First-principles data

HSE06 run on LaLuNb2O8 [Cm] (remark: doubtful: it includes the strain energy of another functional's geometry) finished: energy of mixing from LaNbO4 and LuNbO4 in the Cmc21 structure = 9.260 meV/atom